hexagonal Ga4Rh2Zr3 (#174)
functional: r²SCAN
formation energy: -0.83 eV per atom

monoclinic Ir2NbTe6 (#12)
functional: r2SCAN+rVV10
reflectance (450 nm): 45 %
reflectance (550 nm): 44 %
reflectance (633 nm): 45 %
reflectance (650 nm): 45 %

monoclinic Cs3KNp2Se6 (#12)
functional: r2SCAN+rVV10
largest spin moment within a sphere: 3.01 μB

cubic CoGeRuTi (#216)
functional: r²SCAN
absorption of a small sphere in water (400 to 700 nm): 5.7 μm²/μm³
absorption of a small sphere in water (700 to 1350 nm): 2.9 μm²/μm³

tetragonal Al2AuBaPd (#129)
functional: r²SCAN
width of hyperbolic range: 0.00 eV
mean interband ε2 from 800 to 2500 nm: 38

cubic CeK4O12Pa3 (#229)
functional: r²SCAN
states at the Fermi level per eV per atom of its element (Ce 5d): 0.045
states at the Fermi level per eV per atom of its element (Ce 4f): 0.44
states at the Fermi level per eV per atom of its element (Pa 6d): 0.028
states at the Fermi level per eV per atom of its element (Pa 5f): 0.26
states at the Fermi level per eV per atom of its element (O 2p): 0.49

monoclinic EuPS3 (#14)
functional: HSE06
computed least direct gap: 2.77 eV

triclinic C6H18Cl4CoN2 (#2)
functional: r2SCAN+rVV10
formation energy: -0.43 eV per atom